## Ru2Al3 (I4/mmm), Ta on Al's site, the lowest of the inequivalent sites
DFT (r2SCAN) results
remark: not checked against measurements
Ta impurity formation energy, referenced to bulk Ta and bulk Al: -0.22 eV

## niobium disilicide (P6222, No. 180), In replacing Si, Δμi ≤ 0 and vacancy E_f ≥ 0 as the only bounds on the rich limits, no limits from other compounds
DFT (r2SCAN) results
remark: not checked against measurements
dissolution energy of In from bulk In (Nb-rich): 0.95 eV
dissolution energy of In from bulk In (Si-rich): 1.75 eV

## additional iridium atom in the amorphous Na2Si2O5 matrix, charge state q = +3, electron chemical potential at midgap, average over the cells' most stable sites
r2SCAN+rVV10 on r2SCAN geometries results
remark: not checked against measurements; a learned potential made the glass
solution energy relative to bulk Ir: 4.93 eV
E_sol (ref. free Ir atom): -2.64 eV

## elemental tantalum (Im-3m, No. 229), Rh at an interstitial site
optB86b-vdW on r2SCAN geometries results
remark: not checked against measurements
solution energy of Rh relative to bulk Rh: 2.96 eV

## niobium(III) nitride (P-6m2, No. 187), Ni replacing Nb
PBEsol on r2SCAN geometries results
remark: not checked against measurements
Ni impurity formation energy, referenced to bulk Ni and bulk Nb: 3.46 eV

## additional indium atom in the amorphous LaAlO3 matrix, charge state q = +3, electron chemical potential at midgap, average over the cells' most stable sites
DD-PBE0 on r2SCAN geometries results
remark: not checked against measurements; a learned potential made the glass
E_sol (ref. free In atom): -1.96 eV

## isolated La atom dissolved in bond-switching-generated amorphous SiO2 of standard density, charge state q = +2, electron chemical potential at midgap, average over the cells' most stable sites
DFT (r2SCAN) results
remark: not checked against measurements; the glass is a bond-switching model
solution energy relative to bulk La: -0.78 eV
E_sol (ref. free La atom): -4.71 eV

## Mo3Si (Pm-3n), Au on Si's site, rich limits set by the pure elements or spontaneous vacancies, ignoring other compounds
RPBE on r2SCAN geometries results
remark: not checked against measurements
dissolution energy of Au from bulk Au (Mo-rich): 0.67 eV
dissolution energy of Au from bulk Au (Si-rich): 1.89 eV

## tungsten mononitride (Pm-3m, No. 221), Bi replacing W
optB86b-vdW on r2SCAN geometries results
remark: not checked against measurements
Bi impurity formation energy, referenced to bulk Bi and bulk W: 6.28 eV

## additional magnesium atom in the amorphous Ti38B25N37 matrix, optimized from starting points in the largest free-volume pockets, avg. over sites
DFT (r2SCAN) results
remark: not checked against measurements; a learned potential made the glass
solution energy relative to bulk Mg: -0.27 eV

## an extra Ir atom in amorphous HfAl2O5, charge 0, mean over cells' lowest sites
PBEsol on r2SCAN geometries results
remark: not checked against measurements; a learned potential made the glass; the glass settled further in some cells
solution energy relative to bulk Ir: 4.13 eV
E_sol (ref. free Ir atom): -4.24 eV

## additional niobium atom in the amorphous Si3N4 matrix, charge state q = +1, electron chemical potential at midgap, average over the cells' most stable sites
DFT (r2SCAN) results
remark: not checked against measurements; a learned potential made the glass; the guest binds to a flaw of the glass in some cells
solution energy relative to bulk Nb: 1.23 eV
E_sol (ref. free Nb atom): -5.19 eV

## hafnium diboride (P6/mmm, No. 191), Zn replacing B, Δμi ≤ 0 and vacancy E_f ≥ 0 as the only bounds on the rich limits, no limits from other compounds
RPBE on r2SCAN geometries results
remark: not checked against measurements; may not be converged with the cell's size
dissolution energy of Zn from bulk Zn (Hf-rich): 1.70 eV
dissolution energy of Zn from bulk Zn (B-rich): 3.17 eV

## Nb4N3 (I4/mmm, No. 139), Zn replacing N, most favorable crystallographically distinct site, rich conditions limited only by the pure elements or spontaneous vacancies, no other intermetallics or compounds included
PBEsol on r2SCAN geometries results
remark: not checked against measurements
dissolution energy of Zn from bulk Zn (Nb-rich): 3.82 eV
dissolution energy of Zn from bulk Zn (N-rich): 6.53 eV

## an extra La atom in amorphous WO3, charge +3, Fermi level at mid-gap, mean over cells' lowest sites
DFT (r2SCAN) results
remark: not checked against measurements; a learned potential made the glass; the glass settled further in some cells
solution energy relative to bulk La: -11.32 eV
E_sol (ref. free La atom): -15.25 eV

## RuTi (Pm-3m, No. 221), Hf replacing Ru, Δμi ≤ 0 and vacancy E_f ≥ 0 as the only bounds on the rich limits, no limits from other compounds
DFT (r2SCAN) results
remark: not checked against measurements; may not be converged with the cell's size
dissolution energy of Hf from bulk Hf (Ru-rich): 3.06 eV
dissolution energy of Hf from bulk Hf (Ti-rich): 1.36 eV